First-principles data

## CuGaBr$_4$ (I$\bar{4}$), Sn$_{Ga}$ defect, 20% Sn doping
HSE06 hybrid DFT results
remark: doubtful: two programs disagree under PBEsol
change in volume per atom: 3.291 %

## Ge5Si3 (P-4m2), In substituting for Ge (site 3 of 3), 1 in 20
r2SCAN meta-GGA results
substitution energy: 0.75 eV

## CuSnBiSe$_3$ (P2$_1$/m)
DFT (PBEsol) results
calculated smallest direct gap: 0.749 eV

## Au$_3$CuIn (Pmmn), (001) surface plane, 15.6 Å thick film
DFT (PBEsol) results
density of states within about 0.2 eV of the Fermi level: 0.435 states/eV per atom